Zr2Mo2C3Si in P63mc (-3% uniaxial strain along [0001]) was studied in PET-MAD-S 1.6 (machine-learned potential), where its ΔE vs. the undeformed cell equals 7.249 meV/atom and its axial stress under uniaxial loading (tensile positive) equals -6.110 GPa.
Within PET-OMat-S (machine-learned potential), HfSi3O8 in P2 (-0.75% biaxial strain in the (001) plane) is found to have a ΔE vs. the undeformed cell of 1.668 meV/atom and an average in-plane stress (tensile positive) of -3.976 GPa.
A free-standing 2D crystal of TiSTe (+1% biaxial strain in its plane) was studied in PBE, where its ΔE vs. the undeformed cell equals 1.328 meV/atom and its average in-plane stress (tensile positive) equals 0.665 N/m.
A free-standing 2D crystal of C (+1.2% uniaxial strain in its plane, at right angles to a shortest lattice vector) was studied in SCC-DFTB+LJ (tight binding), where its ΔE vs. the undeformed cell equals 4.586 meV/atom and its uniaxial stress (tension positive) equals 4.591 N/m.
A sheet of GeSb2SeTe3 (+1.2% biaxial strain in its plane) was studied in PET-OMat-S (machine-learned potential), where its ΔE vs. the undeformed cell equals 1.514 meV/atom and its average in-plane stress (tensile positive) equals 0.903 N/m.
ordered Ba0.5Sr0.5TiO3 in Fm-3m (+2% biaxial strain in the (111) plane) was studied in rigid-ion Morse (force field), where its ΔE vs. the undeformed cell equals 11.17 meV/atom and its average in-plane stress (tensile positive) equals 6.929 GPa.
rutile TiO2 (+0.75% uniaxial strain along [001]) was studied in HSE06 (remark: doubtful: it includes the strain energy of another functional's geometry), where its ΔE vs. the undeformed cell equals 0.279 meV/atom.
Within MACE-MPA-0 (machine-learned potential), AgCuMn2Sb2 in P-4m2 (+0.75% biaxial strain in the (001) plane) is found to have a ΔE vs. the undeformed cell of 0.425 meV/atom and an average in-plane stress (tensile positive) of 0.479 GPa.
Within Stillinger-Weber (force field), a sheet of WSe2 (-1% biaxial strain in its plane) is found to have a ΔE vs. the undeformed cell of 3.080 meV/atom and an average in-plane stress (tensile positive) of -1.612 N/m.
YSc2In2N5 in Imm2 (+1% biaxial strain in the (001) plane) was studied in LDA, where its ΔE vs. the undeformed cell equals 3.087 meV/atom and its average in-plane stress (tensile positive) equals 4.062 GPa.
CsBrF in I4/mmm (+1.5% biaxial strain in the (001) plane, other dimensions held) was studied in PET-OMAD-S (machine-learned potential), where its ΔE vs. the undeformed cell equals 1.569 meV/atom and its average in-plane stress (tensile positive) equals 0.524 GPa.
Within PET-OMat-S (machine-learned potential), Ba2Si3Ge in Imm2 (-1.5% uniaxial strain along [010]) is found to have a ΔE vs. the undeformed cell of 1.082 meV/atom and an axial stress under uniaxial loading (tensile positive) of -0.920 GPa.
Within MACE-MPA-0 (machine-learned potential), Pb2HfRuO6 in Fm-3m (+1.5% uniaxial strain along [110]) is found to have a ΔE vs. the undeformed cell of 1.420 meV/atom and an axial stress under uniaxial loading (tensile positive) of 2.236 GPa.
4H-Si (+3% biaxial strain in the (11-20) plane) was studied in modified Tersoff (force field), where its ΔE vs. the undeformed cell equals 20.79 meV/atom and its average in-plane stress (tensile positive) equals 4.629 GPa.
TiSiN2O in P21 (+3% biaxial strain in the (001) plane) was studied in r2SCAN, where its ΔE vs. the undeformed cell equals 14.20 meV/atom and its average in-plane stress (tensile positive) equals 5.657 GPa.
Within PBE, AgCuS in Cmcm (-3.6% biaxial strain in the (010) plane, other dimensions held) (remark: doubtful) is found to have a ΔE vs. the undeformed cell of 17.99 meV/atom.